1. Ti2W3 (R-3m), +3% biaxial strain in the (0001) plane: MACE-MPA-0 (machine-learned potential) (remark: without LO-TO splitting) highest-frequency Γ mode without LO–TO splitting 260 cm^-1
2. K2PbTiTe4 (P2/m): rev-vdW-DF2 (remark: doubtful: it includes the strain energy of another functional's geometry) E_form -0.75 eV per atom
3. cadmium gallium oxide (P-42m), (001) plane strained biaxially by +1.2%: r2SCAN+D4 ΔE vs. the undeformed cell 1.868 meV atom⁻¹, mean in-plane normal stress in the tension-positive convention 1.768 GPa
4. Ta2Al3Sn (Fmmm): r²SCAN unit-cell parameter a 5.635 Å, lattice parameter b 9.511 Å, lattice constant c 9.720 Å, density 7.160 g cm⁻³, mean NN distance 2.779 Å
5. HfTiWC2 (R3m): GGA-PBEsol (remark: without LO-TO splitting) highest-frequency Γ mode without LO–TO splitting 668 cm^-1
6. Cs2Cd2SSe2 (C2/m): HSE (remark: without LO-TO splitting) highest-frequency Γ mode without LO–TO splitting 328 cm^-1
7. Sc4ZrN4 (I4/m): LAK (remark: doubtful: it includes the strain energy of another functional's geometry) E_form -1.80 eV per atom
8. MgY2GeO6 (R-3): HSE density 5.631 g cm⁻³, mean NN distance 1.966 Å, unit-cell parameter a 5.418 Å, lattice constant c 12.90 Å, avg. NN distance at the Y site (3 neighbors) 2.218 Å
9. Pb3ZnSSe3 (Amm2): GGA-PBEsol K_0 41 GPa
10. GaAlB2N4 (Amm2), (001) plane strained biaxially by -1.6%: PET-OMAD-S (machine-learned potential) atomic volume 8.0 Å^3/atom
11. HfTi2N (Cmmm): MS2 mean density of states in a window of roughly ±0.2 eV centred on E_F 0.412 states/eV per atom, Fermi velocity averaged over the Fermi surface 3.725 10⁵ m/s
12. Ca2MgAsSb (Cmc21), under 6 GPa pressure: r²SCAN unit-cell parameter a 4.335 Å, lattice parameter b 15.87 Å, lattice constant c 7.235 Å, density 4.020 g cm⁻³, mean NN distance 2.738 Å, minimum distance from Sb to its nearest neighbors 2.809 Å
13. HfZrPb4 (P-1): GGA-PBEsol atomic volume 24.5 Å^3/atom
14. Cu2ZnSiO4 (C2/m): vdW-DF computed energy band gap 1.12 eV
15. Ag2CdSiSe3Te (Cm), +3% (100) biaxial strain, out-of-plane dimension fixed: HSE mean NN distance 2.496 Å, minimum distance from Ag to its nearest neighbors 2.726 Å, maximum first-shell bond length around silver 2.812 Å
16. YNiAs (P63/mmc): HSE atomic volume 17.9 Å^3/atom
17. Pb2Sn4Te3Se3 (C2/m): GGA-PBEsol (remark: doubtful: it relaxed to a cell whose proportions differ from the given one's by over 8%) atomic volume 29.3 Å^3/atom
18. TaSi2C3 (P63mc): MS-PBEl mean density of states in a window of roughly ±0.4 eV centred on E_F 0.277 states/eV per atom
19. Ga5PAs2Sb2 (Imm2), fixed In5PAs2Sb2 cell: PET-OMat-S (machine-learned potential) (remark: without LO-TO splitting) highest-frequency Γ mode without LO–TO splitting 241 cm^-1
20. MgBeGe2P4 (I-4), (001) plane strained biaxially by -1.2%: r²SCAN unit-cell parameter a 5.362 Å, lattice constant c 10.83 Å, density 3.226 g cm⁻³, mean NN distance 2.268 Å, minimum distance from Ge to its nearest neighbors 2.323 Å, maximum first-shell bond length around germanium 2.345 Å
21. TaGa2 (P4/mmm): PET-OMat-S (machine-learned potential) E_form -0.06 eV per atom
22. VNi2 (I4/mmm): GGA-PBEsol (remark: doubtful: it relaxed to a cell whose proportions differ from the given one's by over 8%) computed energy band gap 0.00 eV
23. TaNbCo6Al4 (I4/mmm), (001) plane strained biaxially by -0.75%: MACE-MPA-0 (machine-learned potential) atomic volume 12.5 Å^3/atom
24. La3Fe6Si2Ge (C2/m): HSE (remark: doubtful) atomic volume 20.2 Å^3/atom